Computed values

Formula  Case  Method  Remark  Result
aqueous cleavage of the Si-O bond of Si(OH)3-OSO2OH (a cluster model of SiO2 in sulfuric acid) by OH⁻  associative alternative to the lowest reaction path identified, at 1 M etchant with 3 more explicit waters  ωB97M-V/C-PCM//B3LYP-D4  this method missed its lab check  Gibbs energy barrier at 25 °C (largest rise from the reactants or any minimum reached first) 59.7 kJ/mol
aminated monoclinic HfO2(001), with 3.8 bridging NH2 and 3.8 bridging OH per nm²  etch step *Hf + *OH + HF(g) → *Hf-F + H2O(g) (HF turning OH into H2O), 1.06 nm² supercell  RPBE//r2SCAN+rVV10  not checked against measurements; other bonds change too; the surface is metastable, as it has a lower form  reaction energy (from the separated reactants to the separated products) -0.50 eV; reaction energy (from the separated reactants to the adsorbed products, before desorption) -0.09 eV; desorption energy of the gaseous product -0.41 eV
Cl-covered NiAl(110) at a coverage of 1.1 Cl atoms/nm², starting from the clean surface  reaction 1/2 Cl2(g) → Cl(surface), 0.92 nm² supercell  r2SCAN+rVV10  this method missed its lab check  mean reaction energy (from zero up to this coverage) -2.10 eV
isolated neutral Ne–S atom pair  lowest electronic state found, relative to the separated-atom limit  scalar-relativistic PBE0  not checked against measurements  interaction energy (0.1 Å apart) 11830.2 eV; interaction energy (0.125 Å apart) 8306.5 eV; interaction energy (0.15 Å apart) 6132.5 eV; interaction energy (0.2 Å apart) 3630.8 eV; interaction energy (0.25 Å apart) 2288.4 eV; interaction energy (0.3 Å apart) 1516.9 eV
Sn-doped tetragonal HfO2 (P42/nmc) with 6.25% of the cation sites substituted  +2% biaxial strain relative to the polar phase's (111) plane, lowest-energy orientation for this phase, one Hf30Sn2O64 SQS cell  r2SCAN+rVV10  the tetragonal cell is distorted, and is tetragonal only on average  volume per cation site 33.59 Å³; mean in-plane stress (positive if tensile) 1.3 GPa
w-GaN:La with La at 33.3% of cation sites  (0001) film, 0% biaxial strain, one Ga32La16N48 SQS  r²SCAN  not checked against measurements  electromechanical coupling kt² 2.4 %
B⁻ + Cl dissociation channel of gas-phase BCl⁻  -  ωB97M-V//ωB97X-D3(BJ)  not checked against measurements; more diffuse functions might bind the anion more; the ion is at best metastable  dissociation energy at 0 K 4.89 eV
Si dangling bond with back-bonds to two Si and one Ge near the interface between the HfO2/SiO2 bilayer and Si0.5Ge0.5(001) pseudomorphic to Si  interface 1 (upper (001) face of Si0.5Ge0.5 under SiO2), 0.6 Å into Si0.5Ge0.5  HSE  one site in one model; this method missed its lab check  isotropic Si-29 hyperfine coupling of the atom with the most spin (charge state 0) -283.2 MHz
reaction AlH3(N(CH3)3)* → AlH2(N(CH3)3)* + H* on Ru(0001) precovered with 13.8 Al per nm²  supercell area of 1.02 nm²  rev-vdW-DF2  this method missed its lab check on clean surfaces' barriers; the surface itself rearranges; no saddle, as the path falls straight to the products; further bonds break past the saddle; the top lies below the separated reactants or products  energy of the proposed path's top relative to the gas-phase reactant -0.97 eV
(Be, Ge)-codoped w-AlN with Be on 25% and Ge on 25% of cation sites  0 GPa, Al24Be12Ge12N48 quasirandom supercell, single configuration  HSE  this method missed its lab check  calculated band gap (counting any defect levels) 4.1 eV
defect complex of an oxygen vacancy and an added fluorine atom near the a-SiO2/a-InGaZnO4 heterointerface  0.7 Å deep in a-InGaZnO4, measured from interface 2  HSE  one site in one model; shallow levels aren't counted  stable charge across the gap of amorphous InGaZnO4 1 e
indium gallium oxide (amorphous, 1 In per 2 Ga)  Ga atom (bonded to 6 O; 2.51 Å from the defect) at interstitial H (charge +1; as a hydroxyl; nearest metals Ga at 2.5 Å, Ga at 2.5 Å, Ga at 2.7 Å, Ga at 3.3 Å and Ga at 3.5 Å)  r²SCAN  such values missed their lab check; a learned potential made the glass  quadrupole coupling C_Q of ⁷¹Ga 7.8 MHz; field-gradient asymmetry η 0.17
Co substituting for Si at the asymmetric 61.9° grain boundary (1 -5 5)/(-7 -1 1) (Σ17) in fluorite CoSi2  lowest arrangement found, 7.93 antisite atoms per nm²  PBEsol + Landauer transport  the same calculation in r2SCAN missed its lab check on pure metals' clean boundaries; includes any change in the boundary's own structure; a lower structure may exist; without spin, though a magnetic state lies lower; may not be converged  specific resistance added to the clean boundary's 0.48 fΩ m²
step in which adsorbed Al(CH3)2 and adsorbed TaF5 react to give adsorbed Al(CH3)2F and adsorbed TaF4 on Al-terminated Al3Ta(110)  -  rev-vdW-DF2  this method puts whole depositions too far uphill  reaction energy (each species adsorbed separately) -0.76 eV
amorphous-phase SiO2  reaction Si-O + H2S → Si-SH + H-O of one molecule with one Si-O bond, attack on Si bonded to 4 O, cleaving one typical 1.61 Å bond to O that bridges 2 Si at 158°  transition-state theory on r2SCAN+rVV10  not checked against measurements; a learned potential made the glass; may be several orders of magnitude too high; no tunnelling or back reaction  log10 of the rate constant in s⁻¹ (once the molecule is beside the bond, 25 °C) -29.6; log10 of the rate per bond in s⁻¹ (in equilibrium with the gas at 1 bar, 25 °C) -31.3
isolated neutral Al–Zn atom pair  lowest electronic state found, head-on collision, vs. center-of-mass energy  scalar-relativistic Hartree-Fock  not checked against measurements  distance of closest approach (at 1 eV) 2.185 Å; distance of closest approach (at 3 eV) 1.873 Å; distance of closest approach (at 10 eV) 1.491 Å; distance of closest approach (at 30 eV) 1.171 Å; distance of closest approach (at 100 eV) 0.892 Å; distance of closest approach (at 300 eV) 0.681 Å